Formula	Functional	Remark	Ea (forward, from the last local minimum before the TS) [eV]	Ea,rev from the local minimum directly following the TS [eV]
NHN(ads) → NH(ads) + N(ads) on the Ir(100) surface	non-spin-polarized r2SCAN+rVV10//rev-vdW-DF2 in VASP	the same calculation in rev-vdW-DF2 missed its lab check; these minima needn't be the lowest	0.561	0.767
reaction CHOH* → CH* + OH* on η2-CuAl(001)	non-spin-polarized r2SCAN+rVV10//rev-vdW-DF2 in VASP	the same calculation in rev-vdW-DF2 missed its lab check; these minima needn't be the lowest	0.223	1.498
cleavage of adsorbed CH3CH(CH3)NCCH3 into adsorbed CH3CH(CH3)NCCH2 and H on NiSi(010)	non-spin-polarized r2SCAN+rVV10//rev-vdW-DF2 in VASP	the same calculation in rev-vdW-DF2 missed its lab check; these minima needn't be the lowest	0.913	0.343
the reaction Al(CH2CHCH2)(C2H5)* → Al(CH2CHCH2)* + C2H5* on NiAl(100)	non-spin-polarized r2SCAN+rVV10//rev-vdW-DF2 in VASP	the same calculation in rev-vdW-DF2 missed its lab check; these minima needn't be the lowest	0.123	0.926